Calculated properties

Al2 In2 P1 Sb3 (space group P$\bar{4}$m2) | HSE06 | bulk modulus B: 55 GPa
Bi1 Br2 Ca1 Cl1 Pb2 (space group P4/mmm) | LDA | bulk modulus B: 37 GPa
Hg3 Mg2 S4 Se1 (space group R3m) | PET-OMAD-S (machine-learned potential) | bulk modulus B: 55 GPa
Al1 B3 P2 Sb2 (space group P3m1) | HSE06 | bulk modulus B: 111 GPa
Br1 Cl3 I8 (space group P1) | HSE06+D3(BJ) | bulk modulus B: 9 GPa
Au3 P1 Y1 (space group I4mm) | PBEsol | bulk modulus B: 129 GPa
antiperovskite La$_3$InO (space group Pm$\bar{3}$m) | PBEsol | bulk modulus B: 73 GPa
Co5Al4Sn (space group P4/mmm) | r2SCAN | bulk modulus B: 190 GPa
Ag2 Cd1 O4 Si1 (space group I$\bar{4}$2m) | SevenNet-0 (machine-learned potential) | bulk modulus B: 94 GPa
Cd1 Cl6 Cs1 Sb1 (space group P312) | PBEsol | bulk modulus B: 14 GPa
Sc2HfN2 (space group R-3m) | PET-MAD-S 1.6 (machine-learned potential) | bulk modulus B: 132 GPa
Ca1 Cl1 O1 (space group C2/m) | PET-MAD-S 1.6 (machine-learned potential) | bulk modulus B: 26 GPa
As6 B7 N1 (space group R3) | PBEsol | bulk modulus B: 157 GPa
C1 Mo2 Si2 (space group P6$_3$/mmc) | PBEsol | bulk modulus B: 197 GPa
CaZnPH (space group R-3m) | SevenNet-l3i5 (machine-learned potential) | bulk modulus B: 60 GPa
Al1 Ga1 S1 Se1 (space group Pm) | PET-OMat-S+D3(BJ) (machine-learned potential) | bulk modulus B: 32 GPa
ScAlN2 (space group P2/m) | PBEsol | bulk modulus B: 227 GPa
Hf1 O4 Sn1 (space group P2/c) | r2SCAN | bulk modulus B: 182 GPa
Br2 Hg1 O2 Sn1 Sr1 (space group Cm) | MACE-MPA-0 (machine-learned potential) | bulk modulus B: 31 GPa
Ba1 Bi1 H1 Mg1 (space group P4/nmm) | PBEsol | bulk modulus B: 33 GPa
Cl6 Li1 Na2 Rh1 (space group R3) | MACE-MPA-0 (machine-learned potential) | bulk modulus B: 18 GPa
Al1 Mo5 Rh1 Ru1 (space group Pmm2) | PBEsol | bulk modulus B: 268 GPa
Ba3LaO4 (space group C2/m) | PBEsol | bulk modulus B: 86 GPa
C2 Ge1 Si9 (space group Pmm2) | GFN1-xTB (tight binding) | bulk modulus B: 116 GPa